Formula, Space group, System, Theory, Result, measured
KCuTe, P63/mmc, -, "an optimally tuned hybrid (PBE-based, with a spin-orbit correction)", calculated lowest direct band gap minus fundamental band gap from the optimally tuned hybrid 0.00 eV, -
MgSiF6·2H2O, "P-1, No. 2", -, r2SCAN+rVV10, calculated direct gap E_g^dir 6.93 eV, -
SeO2, Cmce, -, r2SCAN+rVV10, calculated VBM–CBM gap 4.07 eV, -
Li5NiN3, "Cm, No. 8", -, r²SCAN, formation energy per atom -0.31 eV atom⁻¹, -
U2Ge, "Pnma, No. 62", -, r²SCAN, highest magnetic moment on any atom 1.84 Bohr magnetons; saturation magnetization 0.00 T; magnitude of the spin polarisation of the Fermi-level density of states 0.0 %; ferromagnetic stabilization energy relative to the lowest competing magnetic order -4 meV per magnetic atom, -
HgSe, Pnma, -, HSE, calculated direct gap E_g^dir 1.97 eV, HgSe (F-43m): band gap 0.0 eV (zero-gap material)
K3Sc4NbO10, "P1, No. 1", -, r2SCAN+rVV10, shear modulus G 38.5 GPa; Young's modulus E 99.9 GPa, -
Eu2IBrF2, "Pmma, No. 51", -, r2SCAN+rVV10, shear modulus G 16 GPa; Young's modulus E 40 GPa, -
CsEu2Nb3O10, "P4/mmm, No. 123", -, "r2SCAN+U, with Eu²⁺ and U = 5 eV", bottom of the unoccupied 4f states (r2SCAN+U) 12.6 eV; uppermost filled 4f level position calculated with r2SCAN + Hubbard U 1.9 eV, -
CeCo5P3 (001) surface, "P4/mmm, No. 123", -, RPBE, ΔE_H (RPBE) -0.47 eV, -
InAlTe3, "Cc, No. 9", -, HSEsol, formation energy per atom -0.47 eV atom⁻¹, -
NaTlMnO4, P-3m1, "double counting: following, kelvin: 600", "PBEsol+DMFT at 600 K, paramagnetic", "paramagnetic DMFT band gap 0.0 eV; m*/m_band (DMFT) 2.2; linear specific-heat coefficient γ (DMFT, per f.u.) 47.6 mJ/(mol K²); largest long-lived local moment along one axis in paramagnetic DMFT 1.0 Bohr magnetons; largest single-axis instantaneous local moment from dynamical mean-field theory 1.98 Bohr magnetons", -
GdRh, "Pm-3m, No. 221", -, r²SCAN, bulk modulus 109 GPa, -
LiSb(BO3)2, R-3, -, GGA-PBEsol, formation energy per atom -2.09 eV atom⁻¹, -
Ca3Lu2P4, "C2/m, No. 12", -, r2SCAN+rVV10, volume 26.1 A^3/atom, -
Ag2HgGeTe4, "I-4, No. 82", -, r²SCAN, volume 32.3 A^3/atom, -
CoO, "Pm-3n, No. 223", -, r2SCAN+U, net magnetization 0.00 Bohr magnetons per atom, -
Lu3Pt2AuIn3, "P-62m, No. 189", NSP calculation, r²SCAN, theoretical density 12.79 g/cm³; energy of cohesion 4.88 eV atom⁻¹; N(E_F) 0.42 per eV per atom, -
LaPtCu, P63/mmc, -, "PBEsol, at 300 K with vibrations", "finite-temperature volume V at 300 K (DFT-PBEsol, vibrations included) 20.95 A^3/atom", -
Li3BN2, "R-3m, No. 166", -, r²SCAN, net magnetization 0.00 Bohr magnetons per atom, -
PtTe2Cl6, "P-1, No. 2", -, r2SCAN+D4, net magnetization 0.00 Bohr magnetons per atom, -
Mg2VB6, R-3m, -, GGA-PBE, bulk modulus 170 GPa, -
VFeP, "Pnma, No. 62", NSP calculation, r²SCAN, volume 11.2 A^3/atom, -
C49 ZrSi2, -, -, r²SCAN, calculated VBM–CBM gap 0.00 eV, "band gap 0 eV (metallic, no gap)"